Computed values

- (110)-oriented Zn₃CuHf₄ surface (P4/mmm), 6.8 Å film: BEEF-vdW vacuum work function 4.37 eV
- ordered AcLa₂O₄I₀.₅Br₀.₅ (I4/mmm): MS0 (remark: doubtful: it includes the strain energy of another functional's geometry) E_form -3.45 eV/atom
- ZrCoSi3 (Cmmm), neutral Si vacancy (site 3 of 3), 50-atom cell, from the pure elements: r2SCAN formation energy 2.45 eV
- (101̄0)-oriented Al₂O₃ surface (P6₃/mmc), 10.5 Å film: HSE06 mean NN distance 1.823 angstrom, film thickness (nucleus to nucleus) 9.452 angstrom, min. internuclear distance 1.694 angstrom